{"formula": "MgScPtAu", "sg": "F-43m", "xc": "MS0", "N(E) within ~0.2 eV of EF [states/eV per atom]": 0.442, "Fermi-surface average of vF [10⁵ m/s]": 8.788}